- OH-terminated α-cristobalite SiO₂(101) with 4.9 single Si-OH groups per nm², band of the O-H stretch of hydrogen-bonded OH bonded to Si (the higher in wavenumber of 2 such; one mode per cell) at the reacting site after the step O-Ru(C5H5)(CO)2* + H2O → O-Ru(OH)(CO)2* + CpH (earlier: RuCpEt(CO)2 binds at O-H and loses Et as C2H6), in-plane cell area of 1.6 nm²: DFT (PBEsol) (remark: such values missed their lab check in r2SCAN+rVV10; the product may have lower forms) harmonic normal-mode frequency 3386 cm^-1
- amorphous phase of In-Ga-Zn-O with 3:1:2 cation stoichiometry, O atom (bonded to 2 In and 1 Zn; 2.32 Å from the defect) at interstitial H (charge +1; as a hydroxyl; nearest metals In at 2.4 Å, In at 2.4 Å, Ga at 2.4 Å, Zn at 2.6 Å and Zn at 3.2 Å): HSE06 on r²SCAN geometries (remark: such values missed their lab check; a learned potential made the glass) ¹⁷O quadrupolar coupling constant C_Q 5.29 MHz
- monoclinic ZrO₂ [P2₁/c], Ca substituting for Zr, q = -1, S = 1/2, approximately C1 symmetry: DD-PBE0 on HSE06 geometries (remark: this charge is never the stable one) N↑ − N↓ summed over all Ca atoms 0.00 electrons, N↑ − N↓ summed over all O atoms 1.04 electrons, N↑ − N↓ summed over all Zr atoms -0.03 electrons
- hexagonal La2O3 [P-3m1], Ge on La's site, charge 0, spin 1/2, about C3v symmetry, nucleus: La with 7 O at 2.36 to 2.76 Å, 3.91 Å from the atom with the most spin, mean of 6 alike: DD-PBE0 on HSE06 geometries (remark: this charge is never the stable one) local spin population from Voronoi analysis 0.005 electrons
- hydroxylated monoclinic-phase HfO₂(001) at 7.6 bridging OH per nm², reaction O-H* + O-Zr(C5H5)(NMe2)2* → (O)2Zr(C5H5)(NMe2)* + HNMe2 (later ligand exchange; following O-H* + ZrCp(NMe2)3 → O-Zr(C5H5)(NMe2)2* + HNMe2; the grafted Zr is bonded to two O and one OH of the surface), in-plane supercell area of 1.06 nm²: r²SCAN+rVV10 ΔZPE of the reaction to the separated products -0.03 eV
- reaction SiCH3* → CH3* + Si* on Si-terminated NbSi2(10-12) precovered with 9.8 C per nm², in-plane cell area 1.53 nm²: harmonic transition-state theory on RPBE//rev-vdW-DF2 (remark: the surface itself rearranges; the layer rearranges into a lower form than its reference; the layer has a lower arrangement that the search missed; counts from the reactant's rearranged layer; the top may be too high, as its layer is in a higher form than the reactant's; the search may have missed a lower arrangement of the layer; may include a further rebuilding of the surface; the layer is metastable) log10 of the forward rate coefficient in s⁻¹ at 200 °C -5.7, log10 of the forward rate coefficient in s⁻¹ at 300 °C -2.5, log10 of the forward rate coefficient in s⁻¹ at 400 °C -0.3
- 3C-SiC [F4̄3m], Ag substituting for Si, 3C structure, Q = 0, electron spin 3/2, defect symmetry roughly Td (-43m): DD-PBE0 on HSE06 geometries N↑ − N↓ summed over all Ag atoms 0.46 electrons, N↑ − N↓ summed over all C atoms 2.33 electrons, N↑ − N↓ summed over all Si atoms 0.21 electrons
- cubic CdTe, Te vacancy complexed with Na substituting for Cd, net charge -1 e: DFT (r2SCAN) (remark: such values missed their lab check, which had only other elements) initial-state Cd 3d core-level binding-energy shift relative to the perfect crystal, averaged over 4 atoms 4.9 Å from the defect center -0.37 eV, initial-state Te 3d core-level binding-energy shift relative to the perfect crystal, averaged over 2 atoms 5.4 Å from the defect center -0.29 eV
- rutile GeO₂, Ni substituting for Ge, charge -1, spin 1/2, about D2h symmetry, nucleus: O with 2 Ge at 1.81 Å and 1 Ni at 2.00 Å, 2.0 Å from the atom with the most spin, mean of 2 alike: PBEsol on HSE06 geometries a_iso(¹⁷O) -99.3 MHz, axial component of the ¹⁷O hyperfine tensor, (A∥ − A_iso)/2 -12.9 MHz, ¹⁷O quadrupolar coupling constant CQ 7.74 MHz, local spin population from Voronoi analysis 0.082 electrons
- clean Si(001)-2×1, band of the Si-H stretch of SiH bonded to Ge and two Si (one mode per cell) at the reacting site after the step SiH3Cl(g) → SiH2Cl* + H* (at the two atoms of one dimer (bare Si and bare Ge)), 2.4 nm² cell: DFT (PBEsol) (remark: the product may have lower forms) harmonic normal-mode frequency 2094 cm^-1
- free monolayer of h-BN, one impact of a neutral 50 eV Ar atom, incident at 75° from the normal, on a line that passes 1.94 Å from N at the top and 1.56 Å from B at the top, slab at 0 K, depths below the host's highest atom, negative above it: r²SCAN molecular dynamics (remark: one trajectory, not a mean) kinetic energy carried by the projectile 0.8 fs into the trajectory 50.03 eV, kinetic energy carried by the projectile 5 fs into the trajectory 50.02 eV, kinetic energy carried by the projectile 9.2 fs into the trajectory 50.00 eV, kinetic energy carried by the projectile 13.4 fs into the trajectory 49.96 eV, kinetic energy carried by the projectile 17.6 fs into the trajectory 49.88 eV, kinetic energy carried by the projectile 21.8 fs into the trajectory 49.72 eV
- zinc-blende SiGe, O interstitial complexed with P substituting for Ge, an ordered alloy, charge 0, spin 1/2, about Cs symmetry, nucleus: Si with 4 Ge at 2.40 to 2.41 Å, 5.94 Å from the atom with the most spin, mean of 2 alike: hybrid DFT (HSE06) (remark: this charge is never the stable one; probably depends on the cell's size; sensitive to the k-mesh) local spin population from Voronoi analysis 0.015 electrons, Ns↑ − Ns↓ in the atom's PAW sphere 0.002 electrons, p-orbital spin population in the atom's PAW sphere 0.002 electrons, d-orbital spin population in the atom's PAW sphere 0.001 electrons
- am-Ga₂O₃, O vacancy holding one H (charge 0; as H on metal; the missing O was bonded to 3 Ga; nearest metals Ga at 1.8 Å, Ga at 2.3 Å, Ga at 2.8 Å, Ga at 3.1 Å and Ga at 3.6 Å): HSE06 on r²SCAN geometries (remark: not checked against measurements; a learned potential made the glass; this form is never the stable one in HSE06) In, Ga and H hyperfine-induced ESR width (SD of the full spectrum about its centre) 154.3 mT, rms EPR linewidth ΔB_rms (whole pattern, In, Ga and H hyperfine structure, top-contributing nucleus left out) 9.8 mT, normalized participation ratio of the spin density (~180-atom cell) 0.020
- transfer of one hydrogen atom from CH₃OH* to the surface, leaving CH₂OH*, on Ru(101̄5) initially covered with 1.8 EtCp groups/nm², in-plane cell area 1.69 nm²: rev-vdW-DF2 (remark: this method missed its lab check on clean surfaces' barriers; any barrier to entering the layer is left out) transition-state level on the energy profile, with the gas-phase reactant as zero -0.19 eV
- indium zinc oxide (amorphous, 1 In per 1 Zn), O atom (neighbours Zn at 1.95 Å (which has 4 O), In at 2.10 Å (6 O), In at 2.12 Å (6 O), Zn at 2.34 Å (5 O)), pristine structure from quench run 5, 1 eV line broadening, absolute energy scale set by the measured peak of ZnO: r²SCAN with a full core hole (remark: such values missed their lab check; a learned potential made the glass) oxygen K-edge XAS onset (0.25 Mb cross-section threshold) 531.74 eV, centroid energy of the O K-edge absorption spectrum between 528 and 548 eV 538.11 eV, O K-edge NEXAFS peak position (1st of 4) 533.9 eV, O K-edge XAS peak position (peak 2 of 4) 538.1 eV, energy of the 3rd of 4 peaks in the O K-edge XAS spectrum 540.5 eV, O K-edge XAS peak position (4th of 4 peaks) 545.5 eV
- reaction SiN(C(CH3)(NCH3))(CH3)* → Me-amd* + Si* on Co/Si-terminated CoSi2(110), Me-amd: N,N'-dimethylacetamidinate: rev-vdW-DF2 N–Si distance in the transition state, breaking bond 2.29 Å, ν_imag of the transition state (magnitude, slab frozen) 47 cm^-1, q_Bader(ads) at the TS -0.37 e, zero-point energy correction to the forward activation energy -0.02 eV